Computed values

We ran r2SCAN meta-GGA on rutile-type ZrO$_{2}$ and found that its Debye average elastic wave velocity (v$_{m}$) is 4.71 km s⁻¹, its maximum speed of sound in any direction is 9.39 km s⁻¹, its minimum sound velocity over all directions is 2.69 km s⁻¹, its polycrystalline acoustic impedance is 42.8 MRayl and its Cahill minimum thermal conductivity κ$_{min}$ at room temperature is 1.30 W/(m·K).